Task: estimate the r2SCAN+rVV10 result for a Pca2_1 HfO₂ (011) slab in vacuum (8 cation layers) (1 by 2 cell, polar axis c, positive face gains 3 F⁻ and negative face has as many O swapped out for F per 74 Å² cell) (remark: not checked against measurements; includes the effect of the field from its faces' net charge; it may have no barrier to the lower form; only metastable).
Answer: surface excess stress per side of the slab, parallel to the 5.22 Å cell axis (negative if compressive) -1.06 N/m, excess stress per surface transverse to the 5.22 Å cell edge (positive values tensile) 3.67 N/m and magnitude of the shear component of the excess stress per face along the 5.22 Å axis 0.37 N/m